Computed values

Formula & Space group & System & Theory & E$_m$ (O_i, lowest-barrier path) [eV] \\
\hline
ScZr2Bi & Cmcm & ion: O, by: interstitial, directions: 1 & r2SCAN (on a learned potential's structures, which DFT didn't relax again where its forces were small, with any size correction from that potential's own relaxations) & 1.37 \\